* GaAl2InN4 (space group I-42m, No. 121): DFT (PBEsol) calculated smallest direct gap 1.888 eV
* wurtzite magnesium selenide (space group P63mc, No. 186), at 4.5 GPa: GW (G₀W₀@PBE) calculated smallest direct gap 4.438 eV; vs lab value: MgSe (zinc blende, F-43m) at ambient pressure: band gap = 4.05 eV (300 K)
* gallium(III) phosphide (GaP): revTPSS calculated smallest direct gap 1.954 eV; vs lab value: smallest direct gap = 2.88 eV (0 K, optical absorption)
* MgCd2S3 (space group I-4m2, No. 119): DFT-LDA calculated smallest direct gap 1.495 eV